Simulation summary

Task: estimate the DFT (PBEsol) result for hexagonal Co<sub>6</sub>MoTa (P-6m2) (biaxially strained by -2.25% in the (0001) plane).
Answer: electronic DOS in a window of about ±0.2 eV centered on the Fermi energy 0.949 states/eV per atom, E<sub>strained</sub> − E<sub>unstrained</sub> 22.40 meV/atom and mean in-plane stress (negative in compression) -14.77 GPa

Q: What does r2SCAN meta-GGA give for orthorhombic CoMnB<sub>4</sub> (Pmm2) (biaxially strained by +2.4% in the (001) plane)?
A: The electronic DOS in a window of about ±0.2 eV centered on the Fermi energy is 0.244 states/eV per atom.

Q: What does DFT (PBE) give for Nb3Sb (Pm-3n) (+0.8% uniaxial strain along [001]) (remark: doubtful)?
A: The electronic DOS in a window of about ±0.2 eV centered on the Fermi energy is 0.491 states/eV per atom.

Q: What does r2SCAN+rVV10 give for NdVO3 (Pm-3m) (at 6 GPa)?
A: The electronic DOS in a window of about ±0.2 eV centered on the Fermi energy is 1.387 states/eV per atom, the spin polarization P close to the Fermi level is 98.65 % and the maximum local spin moment is 3.087 μ_B.

Q: What does r2SCAN meta-GGA give for orthorhombic WNbCN (Pmn2<sub>1</sub>)?
A: The electronic DOS in a window of about ±0.2 eV centered on the Fermi energy is 0.111 states/eV per atom.

Task: estimate the r2SCAN meta-GGA result for SnGe5Si2 (P3m1) (-1.5% uniaxial strain along [0001]).
Answer: electronic DOS in a window of about ±0.2 eV centered on the Fermi energy 0.053 states/eV per atom, E<sub>strained</sub> − E<sub>unstrained</sub> 2.777 meV/atom and uniaxial normal stress (compression negative) -2.432 GPa

Task: estimate the DFT (PBEsol) result for rhombohedral Bi (R-3m) (+3% [1-100] uniaxial strain) (remark: doubtful: the cells may differ in a second way, such as a distortion that only some of them made, so their differences needn't come from the stated change).
Answer: electronic DOS in a window of about ±0.2 eV centered on the Fermi energy 0.071 states/eV per atom, E<sub>strained</sub> − E<sub>unstrained</sub> 0.713 meV/atom and uniaxial normal stress (compression negative) -0.423 GPa

Q: What does optB88-vdW give for hexagonal InBN<sub>2</sub> (P-6m2)?
A: The electronic DOS in a window of about ±0.2 eV centered on the Fermi energy is 0.109 states/eV per atom.

Q: What does DFT (PBEsol) give for tetragonal AlMn<sub>2</sub>ScAs (I4mm) (using the GdMn<sub>2</sub>AlAs cell parameters)?
A: The electronic DOS in a window of about ±0.2 eV centered on the Fermi energy is 0.693 states/eV per atom, the spin polarization P close to the Fermi level is -24.14 % and the maximum local spin moment is 2.211 μ_B.

Q: What does AM05 give for cubic NbO (Pm-3m)?
A: The electronic DOS in a window of about ±0.2 eV centered on the Fermi energy is 0.378 states/eV per atom, the shear modulus (VRH average) is 160.3 GPa, the E<sub>Hill</sub> is 400.0 GPa, the stiffness matrix element C11 is 589.0 GPa, the stiffness matrix element C12 is 101.8 GPa and the stiffness matrix element C44 is 120.4 GPa.

Task: estimate the optB88-vdW result for NbMoSe3Te (P3m1).
Answer: electronic DOS in a window of about ±0.2 eV centered on the Fermi energy 0.572 states/eV per atom

Q: What does DFT-LDA give for tetragonal HfZr<sub>2</sub>C<sub>3</sub> (I4/mmm) (using the Zr<sub>2</sub>TaC<sub>3</sub> cell parameters)?
A: The electronic DOS in a window of about ±0.2 eV centered on the Fermi energy is 0.141 states/eV per atom.

Q: What does r2SCAN+rVV10 give for SiGe (I-4m2)?
A: The electronic DOS in a window of about ±0.2 eV centered on the Fermi energy is 0.341 states/eV per atom and the Fermi velocity averaged over the Fermi surface is 13.66 10⁵ m/s.

Q: What does DFT (PBE) give for orthorhombic ZrSi (Cmmm) (using the TiSi cell parameters)?
A: The electronic DOS in a window of about ±0.2 eV centered on the Fermi energy is 0.365 states/eV per atom.

Task: estimate the r2SCAN meta-GGA result for KVOS (Pmm2).
Answer: electronic DOS in a window of about ±0.2 eV centered on the Fermi energy 0.262 states/eV per atom, Fermi velocity averaged over the Fermi surface 3.048 10⁵ m/s, spin polarization P close to the Fermi level 100 % and maximum local spin moment 1.880 μ_B

Task: estimate the LAK result for FePtPdNi (R3m) (+2% biaxial strain in the (10-10) plane).
Answer: electronic DOS in a window of about ±0.2 eV centered on the Fermi energy 0.798 states/eV per atom, Fermi velocity averaged over the Fermi surface 4.010 10⁵ m/s, spin polarization P close to the Fermi level -62.10 % and maximum local spin moment 3.200 μ_B